Computed values

| crystal | symmetry | theory | calculated band gap [eV] |
|---|---|---|---|
| Ca2AgAl7 | P4mm, #99 | LDA (VWN) | 0.0 |